Computed values

SiF2(NHSiH3)2 + H3PO4 reaction leading to SiH3(NH2) + SiF2(NHSiH3)(OP(O)(OH)2) in an aqueous medium, undissociated molecules at 1 mol/L in pure water, no explicit solvent by ωB97M-V/C-PCM//B3LYP-D4 (remark: checked against only a few measurements) -> Δ_rG(25 °C) -19.4 kJ mol⁻¹
the aqueous reaction NH3 + Ge(OH)2(SiH3)2 → Ge(OH)2(NH2)(SiH3) + SiH4, undissociated molecules at 1 mol/L in pure water, no explicit solvent by PBE0-D3(BJ)/SMD//B3LYP-D4 (remark: checked against only a few measurements) -> Δ_rG(25 °C) -1.2 kJ mol⁻¹
aqueous-phase reaction between H2O2 and GeH(GeH3)3 forming H2O and GeH(GeH3)2(OGeH3), undissociated molecules at 1 mol/L in pure water, no explicit solvent by ωB97M-V/C-PCM//B3LYP-D4 (remark: checked against only a few measurements) -> Δ_rG(25 °C) -328.4 kJ mol⁻¹
the aqueous reaction H3PO4 + SiF3(OAs(OH)2) → SiF3(OP(O)(OH)2) + As(OH)3, undissociated molecules at 1 mol/L in pure water, no explicit solvent by ωB97M-V/C-PCM//B3LYP-D4 (remark: checked against only a few measurements) -> Δ_rG(25 °C) 20.1 kJ mol⁻¹
aqueous reaction CH3C(O)OOH + H14Si9 (SMILES [SiH2]1[SiH]2[SiH2][SiH]3[SiH2][SiH]1[SiH2][SiH]3[SiH2]2) → CH3COOH + H14OSi9 (SMILES O[Si]12[SiH2][SiH]3[SiH2][SiH]([SiH2][SiH]1[SiH2]3)[SiH2]2), undissociated molecules at 1 mol/L in pure water, no explicit solvent by LC-ωPBE-D3(BJ)/SMD//B3LYP-D4 (remark: checked against only a few measurements) -> Δ_rG(25 °C) -399.5 kJ mol⁻¹
reaction H2O2 + Ge(OH)3(OGeF(OH)2) → GeF(OH)2(OOH) + Ge(OH)4 in aqueous solution, undissociated molecules at 1 mol/L in pure water, no explicit solvent by LC-ωPBE-D3(BJ)/SMD//B3LYP-D4 (remark: checked against only a few measurements) -> Δ_rG(25 °C) 21.2 kJ mol⁻¹
aqueous-phase reaction between HF and GeH3(OH) forming H2O and GeH3F, undissociated molecules at 1 mol/L in pure water, no explicit solvent by ωB97M-V/SMD//B3LYP-D4 (remark: checked against only a few measurements; the continuum hydrates HF too weakly) -> Δ_rG(25 °C) -31.8 kJ mol⁻¹, Δ_rE (electronic) -41.0 kJ mol⁻¹
aqueous-phase reaction of Zn(OH)(OGa(OH)2(H2O))(H2O)2 with HF to give Ga(OH)3(H2O) and ZnF(OH)(H2O)2, undissociated molecules at 1 mol/L in pure water, no explicit solvent by ωB97M-V/SMD//B3LYP-D4 (remark: checked against only a few measurements; the continuum hydrates HF too weakly) -> Δ_rG(25 °C) 10.8 kJ mol⁻¹, Δ_rE (electronic) 43.4 kJ mol⁻¹
the aqueous reaction NH2OH + Si(OH)2(OSiH3)2 → Si(OH)2(ONH2)(OSiH3) + SiH3(OH), undissociated molecules at 1 mol/L in pure water, no explicit solvent by PBE0-D3(BJ)/SMD//B3LYP-D4 (remark: checked against only a few measurements) -> Δ_rG(25 °C) 21.9 kJ mol⁻¹
aqueous-phase reaction between Br2 and Te(GeH3)(GeH2OH) forming TeBr(GeH3) and GeH2Br(OH), undissociated molecules at 1 mol/L in pure water, no explicit solvent by r²SCAN-D4/SMD//B3LYP-D4 (remark: checked against only a few measurements) -> Δ_rG(25 °C) -149.0 kJ mol⁻¹
formation of [Si(OH)3(OSiH2BH3)]⁻ and H2O from [Si(OH)3(SiH2BH3)]⁻ and H2O2 in aqueous solution, undissociated molecules at 1 mol/L in pure water, no explicit solvent by ωB97M-V/SMD//B3LYP-D4 (remark: checked against only a few measurements) -> Δ_rG(25 °C) -546.3 kJ mol⁻¹, Δ_rE (electronic) -567.5 kJ mol⁻¹
aqueous reaction H2O + Si(OH)3(OSiF2(OSi(OH)3)) → Si(OH)4 + Si(OH)3(OSiF2(OH)), undissociated molecules at 1 mol/L in pure water, no explicit solvent by PBE0-D3(BJ)/SMD//B3LYP-D4 (remark: checked against only a few measurements) -> Δ_rG(25 °C) 7.0 kJ mol⁻¹
reaction H2O + Si(OH)3(OSiF2(OH)) → SiF2(OH)2 + Si(OH)4 in aqueous solution, undissociated molecules at 1 mol/L in pure water, no explicit solvent by ωB97M-V/C-PCM//B3LYP-D4 (remark: checked against only a few measurements) -> Δ_rG(25 °C) -1.6 kJ mol⁻¹
the aqueous reaction HF + GeH(SiH3)3 → GeHF(SiH3)2 + SiH4, undissociated molecules at 1 mol/L in pure water, no explicit solvent by r²SCAN-D4/SMD//B3LYP-D4 (remark: checked against only a few measurements; the continuum hydrates HF too weakly) -> Δ_rG(25 °C) -21.2 kJ mol⁻¹
aqueous-phase reaction between CH3C(O)OOH and Si2H6 forming CH3COOH and SiH2(OH)(SiH3), undissociated molecules at 1 mol/L in pure water, no explicit solvent by LC-ωPBE-D3(BJ)/SMD//B3LYP-D4 (remark: checked against only a few measurements) -> Δ_rG(25 °C) -411.0 kJ mol⁻¹
aqueous-phase reaction between CH3C(O)OOH and SiH(OH)3 forming CH3COOH and Si(OH)4, undissociated molecules at 1 mol/L in pure water, no explicit solvent by LC-ωPBE-D3(BJ)/SMD//B3LYP-D4 (remark: checked against only a few measurements) -> Δ_rG(25 °C) -451.0 kJ mol⁻¹
aqueous-phase reaction between S(O)2(OH)(OOH) and Si2H6 forming H2SO4 and SiH3(OSiH3), undissociated molecules at 1 mol/L in pure water, no explicit solvent by LC-ωPBE-D3(BJ)/SMD//B3LYP-D4 (remark: checked against only a few measurements) -> Δ_rG(25 °C) -516.6 kJ mol⁻¹
formation of [BH4]⁻ and SiH2(OH)2 from [SiH2(OH)(BH3)]⁻ and H2O in aqueous solution, undissociated molecules at 1 mol/L in pure water, no explicit solvent by PBE0-D3(BJ)/SMD//B3LYP-D4 (remark: checked against only a few measurements) -> Δ_rG(25 °C) -87.7 kJ mol⁻¹
aqueous-phase reaction between HF and SiF3(CH2SiH3) forming SiH3(CH3) and SiF4, undissociated molecules at 1 mol/L in pure water, no explicit solvent by ωB97M-V/C-PCM//B3LYP-D4 (remark: checked against only a few measurements) -> Δ_rG(25 °C) -98.2 kJ mol⁻¹
aqueous-phase reaction between NH2OH and SiH2(SiH3)2 forming SiH(ONH2)(SiH3)2 and H2, undissociated molecules at 1 mol/L in pure water, no explicit solvent by r²SCAN-D4/SMD//B3LYP-D4 (remark: checked against only a few measurements) -> Δ_rG(25 °C) -38.4 kJ mol⁻¹
aqueous reaction H2O2 + H14Si9 (SMILES [SiH2]1[SiH]2[SiH2][SiH]3[SiH2][SiH]1[SiH2][SiH]3[SiH2]2) → H2O + H14OSi9 (SMILES O[Si]12[SiH2][SiH]3[SiH2][SiH]([SiH2][SiH]1[SiH2]3)[SiH2]2), undissociated molecules at 1 mol/L in pure water, no explicit solvent by PBE0-D3(BJ)/SMD//B3LYP-D4 (remark: checked against only a few measurements) -> Δ_rG(25 °C) -389.0 kJ mol⁻¹
aqueous-phase reaction between Si(NH2)3(NHSiH3) and H2O2 forming SiH3(NH2) and Si(NH2)3(OOH), undissociated molecules at 1 mol/L in pure water, no explicit solvent by PBE0-D3(BJ)/SMD//B3LYP-D4 (remark: checked against only a few measurements) -> Δ_rG(25 °C) -21.9 kJ mol⁻¹
aqueous-phase reaction between HCl and GeCl(OH)2(OGeH3) forming GeH3(OH) and GeCl2(OH)2, undissociated molecules at 1 mol/L in pure water, no explicit solvent by ωB97M-V/C-PCM//B3LYP-D4 (remark: checked against only a few measurements) -> Δ_rG(25 °C) -19.0 kJ mol⁻¹
aqueous-phase reaction between H2O2 and SiH(SiH3)3 forming H2O and SiH(SiH3)2(OSiH3), undissociated molecules at 1 mol/L in pure water, no explicit solvent by LC-ωPBE-D3(BJ)/SMD//B3LYP-D4 (remark: checked against only a few measurements) -> Δ_rG(25 °C) -467.2 kJ mol⁻¹
aqueous reaction H3PO4 + Nb(O)(OH)2(NHNb(O)(OH)2) → P(O)(OH)2(ONb(O)(OH)2) + Nb(O)(OH)2(NH2), undissociated molecules at 1 mol/L in pure water, no explicit solvent by ωB97M-V/SMD//B3LYP-D4 (remark: checked against only a few measurements) -> Δ_rG(25 °C) -66.2 kJ mol⁻¹, Δ_rE (electronic) -74.8 kJ mol⁻¹
reaction H2O2 + Si(OH)3(N(SiH3)2) → Si(OH)3(OOH) + SiH3(NHSiH3) in aqueous solution, undissociated molecules at 1 mol/L in pure water, no explicit solvent by r²SCAN-D4/SMD//B3LYP-D4 (remark: checked against only a few measurements) -> Δ_rG(25 °C) -21.3 kJ mol⁻¹
aqueous reaction H2O + [PH(O)2(OPH(O)(OH))]⁻ → PH(O)(OH)2 + [PH(O)2(OH)]⁻, undissociated molecules at 1 mol/L in pure water, no explicit solvent by r²SCAN-D4/SMD//B3LYP-D4 (remark: checked against only a few measurements) -> Δ_rG(25 °C) -0.1 kJ mol⁻¹
aqueous-phase reaction between HBr and In(OH)2(AsH2)(H2O) forming AsH3 and InBr(OH)2(H2O), undissociated molecules at 1 mol/L in pure water, no explicit solvent by r²SCAN-D4/SMD//B3LYP-D4 (remark: checked against only a few measurements) -> Δ_rG(25 °C) -61.9 kJ mol⁻¹
aqueous-phase reaction between CH3C(O)OOH and SiHF2(GeH3) forming CH3COOH and SiF2(OH)(GeH3), undissociated molecules at 1 mol/L in pure water, no explicit solvent by DLPNO-CCSD(T)/CBS//B3LYP-D4 plus ωB97M-V/SMD solvation (remark: checked against only a few measurements) -> Δ_rG(25 °C) -464.3 kJ mol⁻¹
aqueous-phase reaction between H2O2 and SiH3(GeH3) forming H2O and SiH2(OH)(GeH3), undissociated molecules at 1 mol/L in pure water, no explicit solvent by DLPNO-CCSD(T)/CBS//B3LYP-D4 plus ωB97M-V/SMD solvation (remark: checked against only a few measurements) -> Δ_rG(25 °C) -419.1 kJ mol⁻¹
the aqueous reaction H2O2 + SiH2(OH)(GeH3) → H2O + SiH2(OH)(OGeH3), undissociated molecules at 1 mol/L in pure water, no explicit solvent by r²SCAN-D4/SMD//B3LYP-D4 (remark: checked against only a few measurements) -> Δ_rG(25 °C) -451.2 kJ mol⁻¹
the aqueous reaction HF + GeH2(OH)(GeH3) → H2 + GeHF(OH)(GeH3), undissociated molecules at 1 mol/L in pure water, no explicit solvent by LC-ωPBE-D3(BJ)/SMD//B3LYP-D4 (remark: checked against only a few measurements; the continuum hydrates HF too weakly) -> Δ_rG(25 °C) -47.7 kJ mol⁻¹